DFT results

According to HSE06 hybrid DFT, pyrochlore Lu2Ti2O7 (space group Fd-3m) has a formation enthalpy of -3.4 eV/atom.
According to HSE06 hybrid DFT, GdB3O6 (space group P-6c2) has a theoretical band gap of 5.9 eV.
At the r2SCAN+D4 level, (BF3)(CF4)2(SeF4) (space group P1) shows a magnetization M of 0.0 μ_B/atom.
At the G0W0 from r2SCAN level, LuBiSe2 (space group R-3m) shows a G0W0 electron lifetime at 2 eV of 8.3 fs, an inelastic mean free path (IMFP) of 2 eV electrons from G₀W₀ of 4.4 nm, an inelastic mean free path (IMFP) of 5 eV electrons from G₀W₀ of 2.2 nm, a G0W0 hole lifetime at 2 eV of 13.7 fs and a G0W0 hole inelastic mean free path at 2 eV of 4.8 nm.